Computed values

Formula  System  Method  Remark  Lattice thermal conductivity (κ_xx + κ_yy + κ_zz)/3 at room temperature (r2SCAN, BTE) [W/m·K]  Lattice thermal conductivity along the least conductive direction at room temperature (BTE, r2SCAN) [W/m·K]  κ_L anisotropy (max/min) at room temperature from the r²SCAN phonon BTE
half-Heusler YPtBi  temperature: 300  Boltzmann equation in r2SCAN+rVV10  without scattering by electrons; metallic, and in good metals electrons carry most of the heat; the lattice part leaves out scattering by electrons, so may be too high  7.18  7.18  1.00